HSE06 gives a defect pair of substitutional Ca on the Ga site and a H interstitial in hexagonal gallium(III) nitride (charge +1, spin 1/2, about C1 symmetry, nucleus: Ga with 4 N at 1.93 to 1.96 Å, 1.96 Å from the atom with the most spin) (remark: the isotropic part lacks core polarization) an isotropic hf interaction constant a of ⁶⁹Ga of -101 MHz and a ⁶⁹Ga anisotropic hyperfine parameter b (A∥ = a + 2b) of 1.76 MHz.